{"formula": "RbNaPtF6", "sg": "P312", "case": "neutral Ar in an interstitial position (Ar_i), 27 atoms per supercell", "xc": "GW (G0W0 from r2SCAN)", "calculated largest spacing between adjacent energy levels near the Fermi level [eV]": 7.459, "calculated E_LUMO − E_HOMO [eV]": 7.459}
{"formula": "Ag2In2GeO6", "sg": "C2/m", "case": "substitutional F impurity at the O site (F_O) (4-fold site), 1-in-18 replacement", "xc": "DFT-HSE06", "calculated largest spacing between adjacent energy levels near the Fermi level [eV]": 1.539, "calculated E_LUMO − E_HOMO [eV]": 0.000}
{"formula": "CsLiTlBi", "sg": "R3m", "xc": "DSH", "calculated largest spacing between adjacent energy levels near the Fermi level [eV]": 0.752, "calculated E_LUMO − E_HOMO [eV]": 0.752}
{"formula": "Cd3ZnSe2Te2", "sg": "Amm2", "case": "neutral native Zn interstitial (Zn_i), 32 atoms per supercell", "xc": "HISS", "calculated largest spacing between adjacent energy levels near the Fermi level [eV]": 0.965, "calculated E_LUMO − E_HOMO [eV]": 0.965}
{"formula": "Sr2CaI6", "case": "substitutional Te impurity at the I site (Te_I) (next to 2 Ca and 1 Sr) in a sheet, 1-in-18 replacement", "xc": "HSEsol", "calculated largest spacing between adjacent energy levels near the Fermi level [eV]": 2.665, "calculated E_LUMO − E_HOMO [eV]": 1.643, "net spin magnetization integrated over the cell [μB]": 1, "largest single-site spin moment (m_max) [μB]": 0.596}
{"formula": "Sn2Pt2S7Te", "sg": "Cm", "case": "neutral Pt-on-S antisite (site 5 of 5), 24-atom cell", "xc": "DFT-HSE06", "calculated largest spacing between adjacent energy levels near the Fermi level [eV]": 1.318, "calculated E_LUMO − E_HOMO [eV]": 1.318}
{"formula": "CdSiP2", "sg": "I-42d", "case": "substitutional Sb impurity at the Si site (Sb_Si), 1-in-8 replacement", "observed": "undoped CdSiP2 (chalcopyrite, I-42d): band gap = 2.2 eV (298 K)", "xc": "DFT-HSE06", "calculated largest spacing between adjacent energy levels near the Fermi level [eV]": 1.519, "calculated E_LUMO − E_HOMO [eV]": 0.000}
{"formula": "Cs2TlTiBr6", "sg": "I4/mmm", "case": "substitutional Se impurity at the Br site (Se_Br), 1-in-18 replacement", "xc": "DFT-HSE06", "remark": "doubtful", "calculated largest spacing between adjacent energy levels near the Fermi level [eV]": 2.331}
{"formula": "Ba2CrNbO6", "sg": "Fm-3m", "case": "substitutional Sc impurity at the Cr site (Sc_Cr), 1-in-4 replacement", "xc": "DFT-HSE06", "remark": "not the ground state", "calculated largest spacing between adjacent energy levels near the Fermi level [eV]": 3.578, "calculated E_LUMO − E_HOMO [eV]": 3.578, "net spin magnetization integrated over the cell [μB]": 9, "largest single-site spin moment (m_max) [μB]": 2.613}
{"formula": "KCaAs", "sg": "P4/nmm", "case": "neutral K vacancy (V_K), 24 atoms per supercell", "xc": "AM05", "calculated largest spacing between adjacent energy levels near the Fermi level [eV]": 1.356, "calculated E_LUMO − E_HOMO [eV]": 0.000}
{"formula": "SnBiSe", "sg": "P3m1", "xc": "DFT-HSE06", "calculated largest spacing between adjacent energy levels near the Fermi level [eV]": 0.219, "calculated E_LUMO − E_HOMO [eV]": 0.219}
{"formula": "scheelite-type YVO4", "case": "substitutional Ni impurity at the vanadium site (Ni_V), dopant: Ni, 25%", "observed": "undoped YVO4 (I41/amd): optical gap = 4.0 eV (approximate absorption edge)", "xc": "AM05+U", "remark": "doubtful", "calculated largest spacing between adjacent energy levels near the Fermi level [eV]": 1.007}
{"formula": "In2GaAlP4", "sg": "Pc", "case": "neutral In-on-P antisite defect (In_P) (next to 1 Al, 2 Ga and 1 In), 32 atoms per supercell", "observed": "undoped Al0.25Ga0.25In0.5P (alloy, F-43m): band gap = 2.25 eV (disordered alloy, at direct-indirect crossover composition)", "xc": "DFT-HSE06", "remark": "doubtful: the moment doesn't fit the electron count, so bands are partly filled on this k-mesh", "calculated largest spacing between adjacent energy levels near the Fermi level [eV]": 0.323, "calculated E_LUMO − E_HOMO [eV]": 0.000, "net spin magnetization integrated over the cell [μB]": 1, "largest single-site spin moment (m_max) [μB]": 0.120}
{"formula": "CuInTe2", "sg": "I-42d", "case": "substitutional Bi impurity at the Te site (Bi_Te), 1-in-16 replacement", "observed": "undoped CuInTe2 (chalcopyrite, I-42d): band gap = 0.95 eV (298 K)", "xc": "DD-r2SCANH", "calculated largest spacing between adjacent energy levels near the Fermi level [eV]": 0.272, "largest single-site spin moment (m_max) [μB]": 0.194}
{"formula": "CaHfV2O8", "sg": "I-4m2", "case": "neutral O vacancy (Vac_O) (site 1 of 2), 36 atoms per supercell", "xc": "DFT-HSE06", "remark": "doubtful: a hybrid seldom loses a moment, so this one has probably kept a false state from its start", "calculated largest spacing between adjacent energy levels near the Fermi level [eV]": 2.075, "calculated E_LUMO − E_HOMO [eV]": 1.805, "net spin magnetization integrated over the cell [μB]": 0.000, "largest single-site spin moment (m_max) [μB]": 0.065}
{"formula": "Pb2HfTiO6", "sg": "Cm", "case": "neutral O vacancy (V_O) (site 4 of 4), 30 atoms per supercell", "xc": "DFT-PBEsol", "calculated largest spacing between adjacent energy levels near the Fermi level [eV]": 1.317, "calculated E_LUMO − E_HOMO [eV]": 0.760}